Calculations on Rb5AgO2S in P4/mmm with DFT-HSE06 yield a calculated minimum direct band gap of 2.568 eV.
With r2SCAN+D3(BJ), we obtain for Pt3ZrTeSe7 in P3m1 (at p = 2 GPa) an average DOS within approximately ±0.4 eV of the Fermi level of 0.269 states/eV per atom.